| Compound | Functional | Remark | Reaction energy for separately adsorbed reactants and products [eV] |
|---|---|---|---|
| reaction of adsorbed CH with adsorbed O to form adsorbed OH and adsorbed C on Rh(211) | optB88-vdW//rev-vdW-DF2 | not checked against measurements | -0.23 |